Calculations on the (101) surface of V4MoIr5 [P4/mmm] (10.8 Å film) with HSE06 hybrid DFT (remark: doubtful: it includes the strain energy of another functional's geometry) yield a surface energy of 2.86 J/m2.
Calculations on the (11-20) surface of ScPd2Ga [P63/mmc] (10.6 Å film) with r2SCAN meta-GGA yield a surface energy of 1.45 J/m2.
With PBEsol+SOC, we obtain for Cu$_{2}$PtCo(100) surface [I4/mmm] (3.6 Å slab) (remark: doubtful: it includes the strain energy of another functional's geometry) a surface energy of 2.11 J/m2.
With HSE06 hybrid DFT, we obtain for CuAu$_{3}$Hf$_{2}$(110) surface [P4mm] (4.9 Å slab) (remark: doubtful: it includes the strain energy of another functional's geometry) a surface energy of 1.23 J/m2.